L12 YPt3, neutral V(Y) center, Pt-rich environment, 32 atoms per supercell by DFT-PBEsol (remark: doubtful) → ΔE_f 1.74 eV
HfZrSi2O8 in I-4m2 by hybrid DFT (HSE06) → calculated largest spacing between adjacent energy levels near the Fermi level 6.477 eV, calculated HOMO-LUMO gap 6.477 eV
GaAlNP in Pmm2, S(P) center, 1 of 8 replaced by DFT-PBE → substitutional energy -0.83 eV
lithium gallium diselenide (LiGaSe2) in R3m, (11-20) facet, 4.1 Å slab by DFT-PBE → γ_surf 0.17 J/m²